Calculated properties

crystal	symmetry	case	functional	calculated lowest direct bandgap [eV]	lab value
Ga5P3As2	Imm2, #44	-	r²SCAN	1.688	GaP0.6As0.4 (alloy, F-43m): smallest direct gap = 2.16 eV (polycrystal, 1e+17 carriers per cm³, 300 K, electroreflectance)
Rb2Ag2HfS4	C222, #21	-	HLE17	3.270	-
In2Ga5Sb7	R3m, #160	-	PBE0	0.837	-
Mg2HgP2	P3m1, #156	-	HSE	0.947	-
Ga2SSe2	Imm2, #44	biaxial ε_∥ = -1%, (001) plane	r²SCAN	1.910	-
Rb4AlGa3Si2Ge2	Imm2, #44	ε = +2.4% along [001], all other strain components zero	r2SCAN-L	0.162	-
magnesium aluminate spinel	Fd-3m, #227	-3% uniaxial deformation along [111]	r²SCAN	6.183	-
tetragonal germania	-	-	LDA (VWN)	1.621	band gap = 4.68 eV (rutile)
ottemannite tin sesquisulfide	-	biaxial ε_∥ = -1%, (001) plane	HSE	1.374	-
MgCdO2	R3m, #160	biaxial ε_∥ = +3.6%, (0001) plane	rVV10	0.641	-
sodium carbide (NaC)	P-62m, #189	-	DFT-LDA	2.810	-
CsBr2	C2/m, #12	-	TASK	2.458	-